First-principles data

We ran transition-state theory on r2SCAN+rVV10 (no better than guessing on published processes) on the initial uptake of W(CO)6 with no inhibitor on pristine TiN(100) against an amorphous SiO2 surface carrying 4.1 OH groups per nm² (precursor at 10 Pa) (remark: this method missed its lab check on sticking probabilities; first steps on ideal surfaces, not a film's selectivity; one patch of a glass that a learned potential made; the limits are for a further step that takes 1 s or no time; the slab has a lower form; this approach missed its lab check on selectivity) and found that its lower end of the estimated range of log10 of the TiN(100) versus SiO2 uptake-rate ratio at 250 °C is 8.7, its lower end of the estimated range of log10 of the TiN(100) versus SiO2 uptake-rate ratio at 350 °C is 5.0, its upper estimate of the log10 relative uptake rate, TiN (100) versus SiO2, at 250 °C is 11.0 and its upper estimate of the log10 relative uptake rate, TiN (100) versus SiO2, at 350 °C is 9.9.